Computed values

formula	symmetry	method	result
MgAgIn₂	R-3m	r²SCAN	silver 4d occupation number per atom 9.8; occupied Ag 4d band centre relative to E_F -5.15 eV; indium 5s occupation number per atom 1.4; occupied In 5s band centre relative to E_F -5.29 eV; indium 5p occupation number per atom 2.4; occupied In 5p band centre relative to E_F -3.16 eV
RhPd₂Cu	P4/mmm	r²SCAN	volume-specific absorption cross-section σ_abs/V of a small sphere in H₂O (400–700 nm) 13 μm²/μm³; volume-specific absorption cross-section σ_abs/V of a small sphere in H₂O (700–1350 nm) 2.8 μm²/μm³
Co₂Ni₂Ir	C2/m	r²SCAN	elastic stiffness constant C11 364 GPa; elastic stiffness constant C12 206 GPa; elastic stiffness constant C13 148 GPa; elastic stiffness constant C22 320 GPa; elastic stiffness constant C23 185 GPa; elastic stiffness constant C33 390 GPa
In₄B₆O₁₅	R3	r²SCAN	m*_DOS (electrons) 0.55 m_0; N_C (300 K) 1e+19 cm⁻³; energy separation to the next conduction band 2.04 eV; hole eff. mass 3.8 m_0; hole DOS effective mass 5.5 m_0; effective density of states for holes at T = 300 K 3.2e+20 cm⁻³
Pd₃Sn	Pmmn	r²SCAN	calculated band gap including spin-orbit coupling 0.00 eV
Hf₆RuAs₂	P-62m	r²SCAN	magnitude of the As quadrupole coupling constant 22.8 MHz; max. NQR freq. (As) 11.4 MHz
Ca₆Pd₂In	Immm	r²SCAN	magnetization M 0.08 μB/atom
Ac₂CdRuO₆	P2₁/c	r²SCAN	hull distance 0.0 meV atom⁻¹; cohesive energy 5.63 eV atom⁻¹; crystallographic density D_x 8.90 g cm⁻³; SOC-corrected formation energy -2.483 eV atom⁻¹